Simulation summary

Ba₂PbS₃ (P3̄m1, No. 164) by DFT (r2SCAN) => bulk modulus B 49 GPa
ScOBr (Pmmn, No. 59) by rVV10 => bulk modulus B 40 GPa
CuH₄WNTe₄ (I4̄, No. 82) by rev-vdW-DF2 => bulk modulus B 20 GPa
CuGa2PS2 (I-4m2) by MACE-MPA-0 (machine-learned potential) => bulk modulus B 72 GPa
Ca₂SnMg₂Se₅ (I4mm, No. 107) by MACE-MPA-0 (machine-learned potential) => bulk modulus B 49 GPa
LiZnBN₂ (I4̄m2, No. 119) by DFT (r2SCAN) => bulk modulus B 101 GPa
IrNi₂Si₄ (R3̄m, No. 166) by GFN1-xTB (tight binding) => bulk modulus B 82 GPa
WNi2 (I4/mmm) by hybrid DFT (HSE06) (remark: doubtful: the cell is unstable against strain in DFT) => bulk modulus B 283 GPa
In₃Se₃S (R3̄m, No. 166) by DFT (r2SCAN) => bulk modulus B 55 GPa
GdInS₂ (R3̄m, No. 166) by DFT (r2SCAN) => bulk modulus B 46 GPa
CuTlSe₂ (P4̄m2, No. 115) by BEEF-vdW => bulk modulus B 41 GPa
Fe₂TeSeS₂ (Pm, No. 6) by PET-OMat-S (machine-learned potential) => bulk modulus B 119 GPa